First-principles data

hybrid DFT (HSE06) gives a neutral N interstitial in TiV3C2P2 (P3m1) (32-atom cell, from the pure elements) (remark: doubtful: it includes the strain energy of another functional's geometry) a defect formation energy of 2.41 eV.

DFT-PBEsol predicts that a neutral Al-on-Co antisite (site 3 of 3) in FeCo5Al6 (Cmmm) (36-atom cell, from the pure elements) has a defect formation energy of 1.75 eV.

DFT-PBEsol gives a neutral gallium-on-hafnium antisite defect (4-fold site) in Hf6ZnGa2 (#189) (27-atom cell, from the pure elements) a defect formation energy of -0.42 eV.

r2SCAN+SOC predicts that a neutral boron interstitial defect in Ta3W2Mo2P7 (#156) (42-atom cell, from the pure elements) has a defect formation energy of 2.01 eV.